First-principles data

amorphous In-Zn mixed oxide with a molar In-to-Zn ratio of 1:1, Zn atom (bonded to 4 O; 2.91 Å from the defect) at an O vacancy holding one H (charge +1; as H on metal; the missing O was bonded to 1 In and 3 Zn; nearest metals Zn at 1.9 Å, In at 1.9 Å, Zn at 2.1 Å, Zn at 2.6 Å and Zn at 3.3 Å) by r2SCAN (remark: such values missed their lab check; a learned potential made the glass) → nuclear quadrupole coupling constant C_Q of ⁶⁷Zn 27.2 MHz, EFG asymmetry parameter η 0.45
SiBr$_{4}$/HfSi(210) (Si termination, lattice parameters b < c < a) by detailed balance with unit sticking on optB88-vdW//rev-vdW-DF2 (remark: the same calculation in rev-vdW-DF2 missed its lab check on binding energies) → log10(k$_{des}$/s⁻¹) at 200 °C 6.4, log10(k$_{des}$/s⁻¹) at 300 °C 8.0, log10(k$_{des}$/s⁻¹) at 400 °C 9.2
hydroxylated monoclinic HfO2(001), with 7.6 bridging OH per nm², N atom (in C6H18HfN3; bonded to 2 C and Hf, and to Hf of the surface) of the adsorbed product of the step O-H* + Hf(NMe2)4 → O-Hf(NMe2)3* + HNMe2, coverage 0.95 per nm² by r2SCAN ΔSCF on r2SCAN+rVV10 geometries (remark: not checked against measurements; the product may have lower forms) → N 1s ΔBE (ref.: N bound to 2 C and 1 Hf in gaseous Hf[N(CH3)2]4) -0.01 eV, initial-state N 1s binding energy shift (vs. N bound to 2 C and Hf in gaseous TDMAH) 0.98 eV, final-state contribution to the N 1s binding energy shift relative to N bonded to 2 C and Hf in gas-phase Hf(NMe2)4 -0.99 eV
H/Si(100)-(2×1) with H-Si-Si-H dimers, etch step (*Si)SiH3 → *SiH + SiH2(g) (SiH2 leaving; once the site has reacted with 2 H2), cell area 1.18 nm² by HSE06-D3(BJ)//r2SCAN+rVV10 with a CCSD(T) cluster correction (remark: r2SCAN+rVV10 missed its lab check on desorption; may include the relief of strain in an etched pit) → reaction energy (products separated) 2.63 eV
GaEt3 adsorbed on α-cristobalite SiO2(101) with 4.9 single silanols per nm², adsorbed without dissociation, 0.61/nm² by rev-vdW-DF2//r2SCAN+rVV10 (remark: the same calculation in r2SCAN+rVV10 missed its lab check) → ΔE$_{ads}$ (negative means binding) -0.83 eV
substitutional hydrogen on an oxygen site, H_O, in amorphous indium gallium zinc oxide (In:Ga:Zn = 1:1:2), average of 4 sites, each surrounded by 2 In + 2 Zn by HSE06 (remark: a learned potential made the glass; not checked against measurements; the RPA puts such levels lower in energy; some of its traps are shallow in r2SCAN, and may ionise in a larger cell) → E$_{CBM}$ - E(1-/1+) -0.56 eV, (+1/-1) charge transition level below the conduction band minimum, after any downhill hop in each charge state -0.82 eV
the reaction Sc(MeCp)2* + H* → Sc(MeCp)* + MeCpH* on Al/Sc-terminated Al3Sc(111), MeCpH: 1-methylcyclopentadiene by harmonic transition-state theory on rev-vdW-DF2 (remark: this method missed its lab check on barriers; the surface itself rearranges; only an estimate, as no saddle converged) → log10 of the forward rate constant in s⁻¹ at 200 °C, per site at unit coverages -3.9, log10 of the forward rate constant in s⁻¹ at 300 °C, per site at unit coverages -1.1, log10 of the forward rate constant in s⁻¹ at 400 °C, per site at unit coverages 0.9, log10 of the reverse rate constant in s⁻¹ at 300 °C, per site at unit coverages 5.7
aqueous cleavage of the Si-O bond of Si(OH)3-OAl(OH)3⁻ (a cluster model of a silicate of Al) by OH⁻, 3 added explicit waters, c(etchant) = 1 mol/L, along the associative path by ωB97M-V/SMD//B3LYP-D4 (remark: this method missed its lab check; continuum solvation is poor at so high a charge; the metal has fewer neighbors than in many solids, so may react far more easily than its film; the metal may hold too few waters; forms with a further bridge, which can be much lower, were left out) → gas-phase electronic contribution to the activation free energy at 25 °C 222.5 kJ/mol, continuum solvation contribution to ΔG‡ at 25 °C -238.3 kJ/mol, ΔZPE‡ at 25 °C 24.3 kJ/mol, thermal enthalpy contribution to ΔG‡ at 25 °C -8.1 kJ/mol, entropic contribution (−TΔS‡) to the Gibbs free energy of activation at 25 °C 74.1 kJ/mol
perovskite-phase BaZrO$_{3}$, (110) film at +2% biaxial strain, space group Ibam by LDA (remark: not checked against measurements) → theoretical band gap 3.06 eV
4H-SiC [P6$_{3}$mc], $\mathrm{O_{C}}$-$\mathrm{O_{i}}$, 4H host, defect of charge +2 at the C site having 4 Si atoms between 1.88 and 1.90 Å away by r2SCAN (remark: such values missed their lab check; the frozen core may make Si's shifts 10 to 20% too large) → Si 2p binding energy shift relative to defect-free bulk in the initial-state approximation (single atom 1.3 Å from the defect centre) 1.85 eV, Si 2p binding energy shift relative to defect-free bulk in the initial-state approximation (single atom 2.2 Å from the defect centre) 1.85 eV, Si 2p core-electron binding energy shift ΔCEBE referenced to defect-free bulk (initial-state model, mean of 2 atoms at a distance of 2.5 Å from the defect centre) 1.58 eV, Si 2p binding energy shift relative to defect-free bulk in the initial-state approximation (single atom 3.2 Å from the defect centre) 0.49 eV, Si 2p binding energy shift relative to defect-free bulk in the initial-state approximation (single atom 3.3 Å from the defect centre) 0.50 eV
gaseous In(tBu)2, name: bis(tert-butyl)indium by ωB97X-D3(BJ) → In partial atomic charge (Hirshfeld) 0.31 e, Hirshfeld charge on each tert-butyl ligand -0.16 e, Hirshfeld N$_{α}$ − N$_{β}$ for the In atom 0.63, Hirshfeld spin population on each tert-butyl ligand 0.19
amorphous WO3 with 4.1 OH per nm² (a model of tungsten's native oxide), reaction [C4H12NSi]H* + Hf(NMe2)4 → [C4H12NSi]Hf(NMe2)3* + HNMe2 (Hf(NMe2)4 = tetrakis(dimethylamido)hafnium) at a full inhibitor layer of bis(dimethylamino)dimethylsilane (bound by SiMe2(NMe2)2 + 2 H* → SiC4H13N* + C2H7N; 2.0 per nm²), less one molecule per cell,, 1.46 nm² cell, gas at 10 Pa by transition-state theory on rev-vdW-DF2//r2SCAN+rVV10 (remark: not checked against measurements; one patch of a glass that a learned potential made; with estimated vibrations) → Arrhenius activation energy E$_{a}$ with the adsorbed state as initial state, T = 250 °C 0.88 eV, common logarithm of the forward reaction rate coefficient (per second, from the adsorbed state) at 250 °C 2.7, log10(k_−1/s⁻¹) for the reverse step at 250 °C 5.8, E$_{a}$,des of the gaseous product at 250 °C (Arrhenius) 0.52 eV, log10 of the first-order rate constant for desorption of the gaseous product in s⁻¹ at 250 °C 10.5, log10 γ (γ = reaction probability per collision) at 250 °C -9.5
dissociation of MoO$_{2}$I$_{2}$* into MoO$_{2}$I* and I* on Si-terminated hexagonal MoSi$_{2}$(10$\bar{1}$1) by harmonic transition-state theory on r2SCAN+rVV10//rev-vdW-DF2 (remark: the same calculation in rev-vdW-DF2 missed its lab check on barriers; it probably has a faster way to split) → base-10 logarithm of the forward reaction rate constant in s⁻¹ at 200 °C 12.0, base-10 logarithm of the forward reaction rate constant in s⁻¹ at 300 °C 12.0, base-10 logarithm of the forward reaction rate constant in s⁻¹ at 400 °C 12.1, log10 of the probability of reaction per surface impingement from the gas at 300 °C 0.0
bixbyite In$_{2}$O$_{3}$ [Ia$\bar{3}$], $\mathrm{C_{O}}$ defect, defect charge of +4 by r2SCAN (remark: such values missed their lab check, which had only other elements; metastable, as the same atoms form a lower defect) → initial-state In 3d BE shift vs. pristine bulk (one atom at 3.6 Å from the defect center, highest-valued of 3 distinct environments there) 1.83 eV
hydroxylated anatase TiO2(001), with 4.7 terminal OH per nm², O atom (in C6H15O3Ti; bonded to H and Ti; accepting an H bond from O, donating an H bond to O) of the adsorbed product of the step O-Ti(OiPr)3* + H2O → O-Ti(OH)(OiPr)2* + iPrOH (earlier: Ti(OiPr)4 binds at O-H and loses OiPr as iPrOH), coverage 0.78 per nm² by HSE06 ΔSCF on r2SCAN+rVV10 geometries (remark: its lab check passed, but had no case like this; the real surface's full reconstruction is left out; the product may have lower forms) → O 1s binding energy (referenced to the vacuum level of the adsorbate-free surface, calibrated to one measured line) 536.82 eV, binding energy offset of the oxygen 1s photoemission peak from the substrate's own peak 1.06 eV
the gas-phase dissociative ionization e⁻ + SnH2(CO) → SnH(CO)⁺ + H + 2 e⁻ by CCSD(T)//ωB97X-D3(BJ) (remark: not checked against measurements) → thermochemical threshold at 0 K 9.61 eV